Within DD-RSH-CAM, Er on Zr's site in HfZrO4 in Cmmm is found to have a r_min(Er–O), charge state q = +1 of 2.10 Å, an Er dopant offset from the lattice site at q = +1 of 0.37 Å, a r_min(Er–O), charge state q = 0 of 2.15 Å, an Er dopant offset from the lattice site at q = 0 of 0.14 Å, a r_min(Er–O), charge state q = -1 of 2.22 Å and an Er dopant offset from the lattice site at q = -1 of 0.00 Å.
Copper-site erbium in cuprite Cu₂O was studied in DD-RSH-CAM (remark: this charge state isn't settled), where its r_min(Er–O), charge state q = +2 equals 2.12 Å, its Er dopant offset from the lattice site at q = +2 equals 1.13 Å, its r_min(Er–O), charge state q = +1 equals 2.12 Å, its Er dopant offset from the lattice site at q = +1 equals 1.06 Å, its r_min(Er–O), charge state q = 0 equals 2.12 Å and its Er dopant offset from the lattice site at q = 0 equals 1.08 Å.
Within r2SCAN meta-GGA, Er on Ga's site in ZnInGaO4 in R3m is found to have a r_min(Er–O), charge state q = 0 of 2.10 Å and an Er dopant offset from the lattice site at q = 0 of 0.04 Å.
An Er_Si center in orthorhombic disilicon dinitride oxide in Cmc21 was studied in HSE06 hybrid DFT, where its r_min(Er–O), charge state q = +3 equals 2.06 Å, its Er dopant offset from the lattice site at q = +3 equals 2.48 Å, its r_min(Er–O), charge state q = 0 equals 2.03 Å, its Er dopant offset from the lattice site at q = 0 equals 0.78 Å, its r_min(Er–O), charge state q = -1 equals 2.03 Å and its Er dopant offset from the lattice site at q = -1 equals 0.35 Å.
Within HSE06 hybrid DFT, an Er_Ti center in rutile titanium dioxide is found to have a r_min(Er–O), charge state q = +1 of 2.12 Å, an Er dopant offset from the lattice site at q = +1 of 0.47 Å, a r_min(Er–O), charge state q = -1 of 2.16 Å and an Er dopant offset from the lattice site at q = -1 of 0.07 Å.
An Er_Ga center in monoclinic gallium(III) oxide (4i Wyckoff site, 6 O neighbours, mean distance 2.00 Å) was studied in r2SCAN meta-GGA (remark: this charge state isn't settled), where its r_min(Er–O), charge state q = +1 equals 2.12 Å and its Er dopant offset from the lattice site at q = +1 equals 0.21 Å.